When Ho₂NiSn₆ in Cmmm, no. 65 (elements: metals) is calculated with DFT-r2SCAN (remark: another defect is cheaper), the ΔE for the lowest-energy site swap of two unlike atoms is 2.14 eV.
When Mg₄PoSe₃ in P6̄m2, no. 187 (elements: metals) is calculated with r2SCAN+rVV10, the ΔE for the lowest-energy site swap of two unlike atoms is 7.00 eV.